[DFT-HSE06] Co2STe (P-4m2, no. 115) (remark: doubtful: the cell is unstable against strain in DFT): elastic constant C11 = 242.0 GPa, elastic constant C12 = 42.69 GPa, elastic constant C13 = 68.35 GPa, elastic constant C33 = 119.3 GPa, elastic constant C44 = -3.91 GPa